First-principles data

crystal & symmetry & functional & result \\
\hline
BaCuGa$_{3}$ & #107 & DFT (PBEsol) & single-crystal elastic constant C33 90.02 GPa; single-crystal elastic constant C44 45.98 GPa; ν (Hill average) 0.266; isotropic aggregate V$_{P}$ 4.021 km/s; isotropic aggregate V$_{S}$ 2.270 km/s; Debye characteristic temperature from elastic data 274.2 K \\
TaIr$_{4}$Al$_{5}$ & #123 & DFT (PBEsol) & single-crystal elastic constant C33 303.9 GPa; single-crystal elastic constant C44 141.7 GPa; ν (Hill average) 0.271; isotropic aggregate V$_{P}$ 5.444 km/s; isotropic aggregate V$_{S}$ 3.051 km/s; Debye characteristic temperature from elastic data 420.1 K \\
Ti$_{8}$C$_{4}$NO$_{3}$ & #166 & hybrid DFT (HSE06) & single-crystal elastic constant C33 479.4 GPa; single-crystal elastic constant C44 170.3 GPa; ν (Hill average) 0.231 \\
Y$_{5}$Cd & #123 & DFT (r2SCAN) & single-crystal elastic constant C33 54.03 GPa; single-crystal elastic constant C44 32.17 GPa; ν (Hill average) 0.283; isotropic aggregate V$_{P}$ 3.725 km/s; isotropic aggregate V$_{S}$ 2.050 km/s; Debye characteristic temperature from elastic data 216.4 K \\